When TiSn3S7Se (R3m) (-1% uniaxial strain along [0001]) is calculated with DFT (PBEsol) (remark: doubtful: the gap is so narrow that the bands may be inverted), the average electron effective mass is 0.65 m₀.